DFT results

At the MVS level, trigonal Ba1 Ca2 Cu1 O8 Si2 [P3̄m1] shows a density of states within about 0.4 eV of the Fermi level of 0.180 states/eV per atom, a spin polarisation near the Fermi level of -100 % and a largest spin moment on one atom of 0.755 μB.

At the SG4 level, Pt2Ni2AgRu3 [I4mm] shows a density of states within about 0.4 eV of the Fermi level of 1.545 states/eV per atom.

According to DFT-PBEsol, monoclinic ordered Si₂Se₂.₅S₀.₅ [C2/m] has a density of states within about 0.2 eV of the Fermi level of 0.256 states/eV per atom.

At the hybrid DFT (HSE06) level, cubic In2 O4 Pb1 [Fd3̄m] (on the lattice of CaIn2O4) shows a theoretical smallest direct gap of 3.335 eV, a shear modulus (Hill average) of 21.56 GPa, a Young's modulus (Hill average) of 62.10 GPa, an elastic constant C11 of 199.8 GPa, an elastic constant C12 of 160.3 GPa and an elastic constant C44 of 22.85 GPa.

According to DFT-PBEsol, rhombohedral N2 Ti3 [R3̄c] (on the lattice of Zr3N2) has a density of states within about 0.2 eV of the Fermi level of 0.610 states/eV per atom.

According to hybrid DFT (HSE06), cubic Cr1 Mn1 Nb2 [Fm3̄m] (remark: without LO-TO splitting) has a top optical phonon of 279 cm-1.

According to DFT-PBEsol, trigonal C1 N1 V1 W1 [P3m1] (-0.8% uniaxial strain along [1-100]) has a volume of 9 Å³/atom.

According to N12-SX, orthorhombic ordered Hf₁.₅Zr₀.₅Sb₂O [Amm2] has a theoretical band gap of 0.0 eV.

At the MACE-MPA-0 (machine-learned potential) level, U2CoC2 [I4/mmm] shows an elastic constant C44 of 5.49 GPa and a Poisson's ratio (Hill average) of 0.420.

According to PET-OMat-S (machine-learned potential), tetragonal Cd1 Ni2 Se5 Zn2 [I4̄m2] has an elastic constant C44 of 19.64 GPa, a Poisson's ratio (Hill average) of 0.377, a longitudinal speed of sound in a polycrystal of 3.891 km/s, a transverse speed of sound in a polycrystal of 1.729 km/s and an elastic Debye temperature of 205.2 K.

At the DFT-PBEsol level, CdMoF6 [R-3] (-0.8% biaxial strain in the (0001) plane) shows a net moment of 0.2 μB/atom.

At the DD-PBE0 level, SO2 [Aea2] (at 1 GPa) shows a theoretical band gap of 6.5 eV.

According to PET-OMAD-S (machine-learned potential), trigonal Ca3 Cd2 Cu2 P4 [P3̄m1] (on the lattice of Ca3Cu2Zn2P4) has a bulk modulus of 93 GPa.

According to SevenNet-l3i5 (machine-learned potential), trigonal ordered Cd₀.₂₅Mg₀.₅Zn₀.₂₅S [P3m1] (remark: without LO-TO splitting) has a top optical phonon of 365 cm-1.

At the hybrid DFT (HSE06) level, trigonal Ca1 Cu2 S2 [P3̄m1] shows a theoretical band gap of 2.4 eV.

According to DFT (r2SCAN), orthorhombic ordered Sn₀.₆Ge₀.₄ [Imm2] (-1.5% uniaxial strain along [001]) has a density of states within about 0.2 eV of the Fermi level of 0.054 states/eV per atom, an energy relative to the unstrained cell of 1.316 meV/atom and a uniaxial stress, positive in tension of -0.865 GPa.